Calculated properties

Calculations on a surface O atom (bonded to Si, and to Si of the adsorbate; 0.3 Å below the adsorbate-free surface's top heavy atom; one of 2 alike) beside the adsorbed product of the step O-H* + O-SiHCl2* → (O)2SiHCl* + HCl (earlier: SiHCl3 binds at O-H and loses Cl as HCl) on amorphous SiO2 with 4.1 OH groups/nm² (at a coverage of 0.69/nm²) with r²SCAN on r²SCAN+rVV10 geometries (remark: one small patch, and a learned potential made the glass; the surface is metastable, as it has a lower form; the product may have lower forms) yield an initial-state Bader charge of O (no core hole) of -1.61 e, a final-state partial charge on O from Bader analysis, including the charge of the core hole of -0.90 e and a CLS_max − CLS_min for O 1s over like atoms (initial state) of 0.14 eV.